Simulation summary

HSE06+SOC predicts that Cu2CdO4 [I4_1/a, #88] has an undoped electrical conductivity over relaxation time at 900 K of 0.00018 ×10¹⁸ per Ω m s.

r²SCAN gives SrCa3Sn4O12 [Pm, #6] (remark: signs depend on the cell's orientation) an optical-phonon contribution to the Pockels tensor element r11 of -0.14 pm/V, an optical-phonon contribution to the Pockels tensor element r62 of 0.19 pm/V, an optical-phonon contribution to the Pockels tensor element r51 of 0.12 pm/V, an optical-phonon contribution to the Pockels tensor element r42 of 0.06 pm/V, an optical-phonon contribution to the Pockels tensor element r31 of 0.09 pm/V and an optical-phonon contribution to the Pockels tensor element r53 of 0.06 pm/V.

r²SCAN predicts that Ag2PdCl4 [Cmce] has a low-frequency dielectric constant of 10.6.

r2SCAN+U predicts that Ba2MnTeO6 [Fm-3m, #225] (temp. 300 K) has a median mean free path (MFP) of heat-conducting phonons of 26 nm, a median group velocity of heat-carrying phonons of 2.7 km s⁻¹ and a median τph (heat carriers) of 8.6 ps.

r2SCAN and r2SCAN+rVV10 gives cubic rubidium hexabromostannate (remark: has imaginary modes) a max. polar LO freq. of 237 cm⁻¹.

r2SCAN+SOC predicts that holes in Ru2HfSi [Fm-3m, #225] (remark: The undoped crystal's own electrons and holes change the coefficient by 10 μV/K or more up to 10¹⁹ per cm³ at 600 K and up to 10¹⁹ at 900 K, and the second set's often at heavier doping and lower temperature too. Those values hang on the gap, and on giving electrons and holes the same relaxation time. HSE06 gives these bands a gap of 0.80 eV) has a 600 K Seebeck coefficient when doped to 1e+18 carriers per cubic centimeter of 160 uV/K, a 600 K Seebeck coefficient when doped to 1e+19 carriers per cubic centimeter of 216 uV/K and a 600 K Seebeck coefficient when doped to 1e+20 carriers per cubic centimeter of 106 uV/K.

r2SCAN+U+rVV10 predicts that cesium hexachloromolybdate(IV) [Fm-3m, #225] (remark: without LO-TO splitting) has a highest Γ-point phonon frequency of 325 cm⁻¹.

r2SCAN+rVV10 predicts that MnZrSe4 [C2/m, #12] (temp. 300 K) (remark: metallic, and in good metals electrons carry most of the heat; the lattice part leaves out scattering by electrons, so may be too high) has a lattice thermal conductivity of 4.2 W/m-K, a lattice thermal conductivity without isotope scattering of 4.2 W/m-K, a lattice thermal conductivity at a grain size of 100 nm of 2.8 W/m-K, a phononic thermal diffusivity of 2.5 mm²/s, a ρc_v of 1.68 MJ/(m³ K) and a heat-capacity-weighted anharmonic linewidth (% of frequency) of 2.4.

r²SCAN predicts that Ti4SiN2 [Cmcm] has a plasma frequency ωp of 3.0 eV, a root-mean-square Fermi velocity of 0.29 ×10⁶ m/s, a total density of states at EF (spin up + spin down) of 0.50 per eV per atom, an electron-phonon interaction constant λel-ph of 0.40, a transport electron-phonon coupling constant of 0.42 and a phonon energy ħω where cumulative λtr(ω) reaches λtr/2 of 29 meV.

r²SCAN gives Fe3Al2Si4 [Cmcm] a mean linear expansion coefficient α at 100 K of 3.1 ppm/K, a mean linear expansion coefficient α at 200 K of 6.9 ppm/K, a mean linear expansion coefficient α at 300 K of 8.4 ppm/K, a mean linear expansion coefficient α at 400 K of 9.1 ppm/K, a mean linear expansion coefficient α at 500 K of 9.5 ppm/K and a mean linear expansion coefficient α at 700 K of 9.9 ppm/K.

r²SCAN predicts that PbZnF6 [R-3, #148] (temp. 300 K) has a lattice thermal conductivity along the a axis within a single 100 nm grain of 3.0 W/m-K, a phonon thermal conductivity in the b direction inside one 100 nm grain of 3.0 W/m-K and a lattice thermal conductivity along the c axis within a single 100 nm grain of 4.0 W/m-K.

HSE06+SOC predicts that electrons in BaPd(SeO3)2 [C2/c] has a 300 K Seebeck coefficient when doped to 1e+18 carriers per cubic centimeter of -736 uV/K, a 300 K Seebeck coefficient when doped to 1e+19 carriers per cubic centimeter of -538 uV/K, a 300 K Seebeck coefficient when doped to 1e+20 carriers per cubic centimeter of -339 uV/K and a 300 K Seebeck coefficient when doped to 1e+21 carriers per cubic centimeter of -139 uV/K.

r²SCAN gives Rb3Ta(O2)4 [I-42m] (remark: signs depend on the cell's orientation) a second-order NLO tensor element d14 of -0.64 pm/V.

r2SCAN+SOC gives holes in Ba2Pd(PO4)2 [C2/m, #12] (remark: The holes are so heavy that they may hop rather than move in bands, which the calculation assumes) a 600 K Seebeck coefficient when doped to 1e+18 carriers per cubic centimeter of 782 uV/K, a 600 K Seebeck coefficient when doped to 1e+19 carriers per cubic centimeter of 583 uV/K, a 600 K Seebeck coefficient when doped to 1e+20 carriers per cubic centimeter of 384 uV/K and a 600 K Seebeck coefficient when doped to 1e+21 carriers per cubic centimeter of 179 uV/K.

r²SCAN gives SrLaCuGaO5 [Cm, #8] a volume per atom of 13.6 Å³ per atom.

r2SCAN+rVV10 gives Mn3PSe8 [R-3m, #166] (temp. 600 K) a median mean free path (MFP) of heat-conducting phonons of 37 nm, a median group velocity of heat-carrying phonons of 2.4 km s⁻¹ and a median τph (heat carriers) of 12 ps.

r2SCAN+U gives NiMnO2(OH) [Cmc2_1, #36] (temp. 600 K) an upper cut-off frequency enclosing 50% of the integrated spectral thermal conductivity κ(ω) of 108 cm⁻¹ and an upper cut-off frequency enclosing 90% of the integrated spectral thermal conductivity κ(ω) of 263 cm⁻¹.

r2SCAN+SOC predicts that CB electrons in ZnAl2Te3Se [P1, #1] has a (PF/τ)_max (300 K, abs(S) ≥ 100 μV/K) of 3.5 ×10¹⁰ W/(m K² s) and a (PF/τ)_max (600 K, abs(S) ≥ 100 μV/K) of 23 ×10¹⁰ W/(m K² s).

r²SCAN gives SrRh2(SeO3)4 [P2/m] (at 300 K) a lattice thermal conductivity along the a axis within a single 100 nm grain of 2.8 W/m-K, a phonon thermal conductivity in the b direction inside one 100 nm grain of 5.0 W/m-K and a lattice thermal conductivity along the c axis within a single 100 nm grain of 2.9 W/m-K.

r²SCAN predicts that Zn3InGaO6 [R3m, #160] (remark: signs depend on the cell's orientation) has an electro-optic tensor element r33 of 1.28 pm/V, an electro-optic tensor element r13 of 0.13 pm/V, an electro-optic tensor element r51 of -0.13 pm/V and an electro-optic tensor element r22 of -0.12 pm/V.

r2SCAN+rVV10 gives luzonite-type In0.75Ga0.25As [P-43m, #215] a wavenumber shift per unit pressure of the highest-lying mode of 6.1 cm-1/GPa, a Grüneisen parameter of the highest-frequency mode of 1.64, a minimum mode Grüneisen parameter γ_min (ω ≥ 50 cm-1) of -2.1 and a K of 63 GPa.

HSE06+SOC predicts that MgNb4O10 [P1] has a carrier concentration n = p in the undoped material at 600 K of 2.5e+15 per cm³ and a carrier concentration n = p in the undoped material at 900 K of 2.7e+17 per cm³.

r²SCAN predicts that Zn2TaN3 [Cmc21] (at 600 K) has a lattice thermal conductivity of 11 W/m-K, a lattice thermal conductivity without isotope scattering of 11 W/m-K, a lattice thermal conductivity at a grain size of 100 nm of 6.5 W/m-K, a phononic thermal diffusivity of 3.5 mm²/s, a ρc_v of 3.03 MJ/(m³ K) and a heat-capacity-weighted anharmonic linewidth (% of frequency) of 2.0.

r2SCAN+U predicts that CaMn3O(PO4)3 [P2_1/m, #11] (temp. 300 K) has a median speed of the phonons responsible for heat conduction along the easiest heat-flow direction of 2.3 km s⁻¹ and a τ_median of heat carriers along the axis of largest κ of 1.1 ps.